HSE06 predicts that a Ga antisite on the As site next to a Zn-on-Ga substitution in zincblende gallium monoarsenide (charge 0, spin 1/2, about Cs symmetry, nucleus: Ga with 1 Ga at 2.40 Å and 3 As at 2.44 to 2.49 Å, 2.4 Å from the atom with the most spin) (remark: probably depends on the cell's size; rough, as it's sensitive to the k-mesh; the isotropic part lacks core polarization) has a principal value of A(⁶⁹Ga) closest to zero of -74.0 MHz, an intermediate-magnitude principal value of the ⁶⁹Ga hyperfine tensor of -74.4 MHz and a largest-magnitude principal value of the ⁶⁹Ga hyperfine tensor of -78.5 MHz.

HSE06 gives an interstitial Ag atom in wurtzite gallium mononitride (P63mc, #186) (charge +2, spin 1/2, about Cs symmetry, nucleus: Ga with 4 N at 1.88 to 2.03 Å and 1 Ag at 2.53 Å, 4.24 Å from the atom with the most spin, mean of 2 alike) (remark: the isotropic part lacks core polarization) a principal value of A(⁶⁹Ga) closest to zero of -7.95 MHz, an intermediate-magnitude principal value of the ⁶⁹Ga hyperfine tensor of -9.78 MHz and a largest-magnitude principal value of the ⁶⁹Ga hyperfine tensor of -9.97 MHz.

HSE06 predicts that Os on Ga's site in beta-Ga2O3 (C2/m) (charge +1, spin 1, on the Ga site with 6 O at a mean 2.00 Å, about Cs symmetry, nucleus: Ga with 4 O at 1.82 to 1.88 Å, 3.38 Å from the atom with the most spin, mean of 2 alike) (remark: the isotropic part lacks core polarization) has a principal value of A(⁶⁹Ga) closest to zero of 16.4 MHz, an intermediate-magnitude principal value of the ⁶⁹Ga hyperfine tensor of 16.8 MHz and a largest-magnitude principal value of the ⁶⁹Ga hyperfine tensor of 21.9 MHz.